Computed values

[EAM (force field)] Fe2CoPd (I4/mmm, #139): shear modulus (Hill average) = 46.74 GPa, Young's modulus (Hill average) = 127.7 GPa, elastic constant C11 = 183.0 GPa, elastic constant C12 = 147.1 GPa, elastic constant C13 = 143.5 GPa, elastic constant C33 = 189.4 GPa
[PET-MAD-S 1.6 (machine-learned potential)] BaMoS3 (Pm-3m, #221): shear modulus (Hill average) = 42.27 GPa, Young's modulus (Hill average) = 110.3 GPa, elastic constant C11 = 176.5 GPa, elastic constant C12 = 52.70 GPa, elastic constant C44 = 32.60 GPa, Poisson's ratio (Hill average) = 0.304
[PET-OMat-S (machine-learned potential)] CaLiGe (P63/mmc): shear modulus (Hill average) = 25.16 GPa, Young's modulus (Hill average) = 60.67 GPa, elastic constant C11 = 81.57 GPa, elastic constant C12 = 17.33 GPa, elastic constant C13 = 16.88 GPa, elastic constant C33 = 51.06 GPa
[PET-MAD-S 1.6 (machine-learned potential)] V2Ga3 (P-1, #2): shear modulus (Hill average) = 62.75 GPa, Young's modulus (Hill average) = 160.7 GPa, Poisson's ratio (Hill average) = 0.281, longitudinal speed of sound in a polycrystal = 5.329 km/s, transverse speed of sound in a polycrystal = 2.942 km/s, elastic Debye temperature = 402.6 K